First-principles data

formula, case, method, remark, result
pristine Mo(110), "surface Mo atom (bonded to 10 Mo, and to C and Si of the adsorbate; 0.2 Å above the adsorbate-free surface's top heavy atom; one of 2 alike) beside reacted SiMe3F (split into C2H6FSi (on Mo) and CH3 (on Mo)), coverage 0.89 per nm²", PBEsol ΔSCF on r2SCAN+rVV10 geometries, "its lab check passed, but had no case like this; other products may be lower", BE(Mo 3d5/2) relative to the Fermi edge with single-line experimental calibration 227.80 eV; ΔBE(Mo 3d5/2) vs. the substrate peak -0.10 eV
wurtzite (B4) ZnO with a bare (101̄0) surface, "Mo atom (bonded to 6 F, and to O of the surface) of intact adsorbed MoF6, coverage 0.75 per nm²", HSE06 ΔSCF on r2SCAN+rVV10 geometries, "its lab check passed, but had no case like this; its calibration, in a metal, may not carry over; at best metastable, as a reacted form is lower; a bond of the surface opens; less sure, as electrons probably drifted into a level that the hole pulls down; functionals disagree widely; less sure for a transition metal in a compound", "EB(Mo 3d5/2) (adsorbate-free surface E_vac = 0, calibrated to one experimental line) 240.34 eV"